DFT results

Compound  Space group  lab value  Theory  Result
NaN3  C2/m  -  RPA@r2SCAN  ΔE relative to R-3m 1.73 meV/atom
β-Li3Sb  -  a = 6.56 Å (β, cubic), density = 3.29 g/cm³ (β)  DFT (PBEsol)  lattice constant a 6.491 Å; D_calc 3.463 g/cm3; ⟨dNN⟩ 2.811 Å; average distance d_avg from Sb to the 8 nearest atoms 2.811 Å